## koutekite (Cu<sub>5</sub>As<sub>2</sub>)
r2SCAN results
mean net atomic charge of Cu from Bader analysis: 0.20 e
mean net atomic charge of As from Bader analysis: -0.51 e